DFT results

| formula | symmetry | case | method | ionization potential [eV] | observed |
|---|---|---|---|---|---|
| ordered In0.5Ga0.5P (11-20) | P3m1 | thickness t = 4.0 Å | PBEsol | 5.7 | - |
| zinc selenide | P4/nmm | sheet, 4-layer | LDA | 5.9 | ZnSe (F-43m): ionisation energy = 6.82 eV (vacuum-cleaved surface) |
| indium(I) iodide | - | (001) film, t ≈ 12 Å, outermost In atoms replaced with Au | RPBE+D3 | 5.1 | - |
| ordered CdSe0.2Te0.8 (010) | R3m | thickness t = 6.8 Å | LDA | 5.5 | - |